Simulation summary

| Crystal | Symmetry | Case | Theory | Remark | Lowest stable charge state [e] |
|---|---|---|---|---|---|
| 4H-SiC | #186 | O–S defect pair (O$_\text{i}$–S$_\text{C}$) | DFT-HSE06 | shallow levels aren't counted | 0 |
| m-HfO$_2$ | - | Sr–N defect pair (Sr$_\text{Hf}$–N$_\text{O}$) | DFT-HSE06 | shallow levels aren't counted | -3 |
| 2H-WSe$_2$ | - | vacancy–Ta defect pair (V$_\text{W}$–Ta$_\text{W}$) | DFT-HSE06 | Ta_W–v_W(-3) may not be converged; shallow levels aren't counted | -3 |
| HfZrO4 | Pc | Al on Zr's site next to Mg on Hf's site, an ordered alloy | DFT-HSE06 | Al_Zr–Mg_Hf can rearrange into a lower defect; shallow levels aren't counted | -3 |
| baddeleyite (ZrO$_2$) | - | Nb–C defect pair (Nb$_\text{Zr}$–C$_\text{O}$) | DFT-HSE06 | shallow levels aren't counted | -2 |
| GaN | - | P–C defect pair (P$_\text{N}$–C$_\text{Ga}$) | DFT-HSE06 | C_Ga–P_N(+1) can rearrange into a lower defect; C_Ga–P_N can rearrange into a lower defect; shallow levels aren't counted | 1 |
| MgO | - | Ti–B defect pair (Ti$_\text{Mg}$–B$_\text{Mg}$) | DFT-HSE06 | B_Mg–Ti_Mg(-3) can rearrange into a lower defect; B_Mg–Ti_Mg(-3) has rearranged away from the named sites; the host may rearrange around B_Mg–Ti_Mg(-3); some electrons of B_Mg–Ti_Mg(-3) may be the host's own; B_Mg–Ti_Mg can rearrange into a lower defect; shallow levels aren't counted | -3 |
| quartz (SiO$_2$) | #154 | F–S defect pair (F$_\text{i}$–S$_\text{O}$) | DFT-HSE06 | shallow levels aren't counted | -1 |
| tetragonal rutile SnO$_2$ | - | Ca at the Sn position (Ca$_\text{Sn}$) | DFT-HSE06 | shallow levels aren't counted | -2 |
| α-Al2O3 | R-3c | Ge on Al's site next to N on O's site | DFT-HSE06 | shallow levels aren't counted | -2 |
| diamond cubic Si | Fd-3m | Ga on Si's site next to interstitial C | DFT-HSE06 | shallow levels aren't counted | -1 |
| InGaZnO$_4$ | #10 | vacancy–vacancy defect pair (V$_\text{O}$–V$_\text{Ga}$), ordered mixed crystal | DFT-HSE06 | shallow levels aren't counted | -1 |
| β-Ga$_2$O$_3$ | - | Ga–N defect pair (Ga$_\text{i}$–N$_\text{O}$) | DFT-HSE06 | shallow levels aren't counted | 0 |
| cubic Y$_2$O$_3$ | - | Ge–F defect pair (Ge$_\text{Y}$–F$_\text{O}$) | DFT-HSE06 | some electrons of F_O–Ge_Y(-4) may be the host's own; the host may rearrange around F_O–Ge_Y(-4); shallow levels aren't counted | -4 |
| InP | - | vacancy–Be defect pair (V$_\text{In}$–Be$_\text{In}$) | DFT-HSE06 | Be_In–v_In can rearrange into a lower defect; shallow levels aren't counted | -3 |